DFT results

| formula | space group | system | method | remark | result |
|---|---|---|---|---|---|
| beta-Si3N4 (0001) surface, 6.0 NH2/nm² + 6.0 NH/nm² | - | reaction N-MoF5* + NH3 → N-MoF4(NH2)* + HF (co-reactant's ligand exchange; following N-H* + MoF6 → N-MoF5* + HF; the grafted Mo is bonded to one N of the surface; one surface proton has also moved), slab model with a 1.50 nm² lateral cell | transition-state theory on rev-vdW-DF2//r²SCAN+rVV10 | r2SCAN+rVV10 missed its lab check on barriers; the products lie above the transition state; the saddle may be that of another motion | log k (base 10, s⁻¹) referenced to the adsorbed state, T = 300 °C 4.9; log k (base 10, s⁻¹) referenced to the adsorbed state, T = 400 °C 5.7 |
| HfZrO4 (HZO) | Pc | point defect V(Zr), polar orthorhombic phase, Hf and Zr in alternate (001) planes, charge -3, spin 1/2, about C1 symmetry, nucleus: O with 1 Hf at 2.12 Å, 1 Zr at 2.13 Å and 1 O at 2.20 Å, with the most spin | DD-PBE0 on HSE06 geometries | this charge is never the stable one | ¹⁷O A_iso -41.3 MHz; anisotropic part b of the ¹⁷O hyperfine interaction (A∥ = a_iso + 2b) -121 MHz; ¹⁷O quadrupole coupling constant -13.3 MHz; N↑ − N↓ in the atom's Voronoi cell 0.798 electrons |
| CH3NC(CH3)NCH2* → CH3NC(CH3)NCH* + H* on Ni(111) | - | - | r²SCAN+rVV10//rev-vdW-DF2 | not checked against measurements | surface reaction energy ΔE, each adsorbate in its own cell -0.03 eV |
| Cu2LaGe2 | I4/mmm | crystal structure from r2SCAN | r²SCAN + spin-orbit coupling | - | Sharvin conductance per unit area through the (001) plane 0.504 ×10¹⁵ S/m²; Sharvin conductance per unit area through the (100) plane 0.458 ×10¹⁵ S/m²; Sharvin conductance per unit area through the (110) plane 0.438 ×10¹⁵ S/m²; Sharvin conductance per unit area through the (101) plane 0.474 ×10¹⁵ S/m²; Sharvin conductance per unit area through the (111) plane 0.451 ×10¹⁵ S/m² |